compound, space group, system, theory, remark, result
ZrTeS4, P2/m, -, PBEsol on HSE06 bands + spin-orbit coupling, -, electron mobility averaged over all directions at 300 K 72.33 cm²/Vs; μp at 300 K (isotropic average) 133.1 cm²/Vs
fluorite-type AuIn2, -, ε_biax = -0.5% in the (110) plane, r2SCAN, without LO-TO splitting, highest Γ-point phonon frequency 120 cm⁻¹